Calculated properties

monoclinic Sn3Ge3Si (Cm) by HSE06 hybrid DFT (remark: doubtful: the k-points may have missed a band edge, or a crossing of bands) -> calculated electronic gap between occupied and empty levels 0.094 eV
Sr3MoO6 (R-3), Sc substituting for Sr, 1 in 12 by DD-RSH-CAM -> calculated electronic gap between occupied and empty levels 3.375 eV, total spin moment ms of the cell 1 μB, largest atomic spin magnetic moment 0.602 μB
In5GaNAs5 (P1) by r²SCANh (remark: doubtful: the step to a band edge, which was taken from another method's bands, may not hold here) -> calculated electronic gap between occupied and empty levels 0.183 eV
orthorhombic HgEuGeSe4 (Ama2) by GGA-PBEsol -> calculated electronic gap between occupied and empty levels 0.000 eV
Co2B2O5 (P-1), Cd substituting for Co (site 2 of 2), 1 in 8 by GGA-PBEsol -> calculated electronic gap between occupied and empty levels 0.000 eV
trigonal Co2CaP2 (P3_221) by r2SCAN meta-GGA -> calculated electronic gap between occupied and empty levels 0.176 eV
Cu2ZnGeTe4 (I-42m), Ni substituting for Ge, 1 in 4 by HSE06 hybrid DFT -> calculated electronic gap between occupied and empty levels 0.000 eV
beta-MoSi2 (P6222), Sc substituting for Mo, 1 in 9 by GGA-PBEsol -> calculated electronic gap between occupied and empty levels 0.000 eV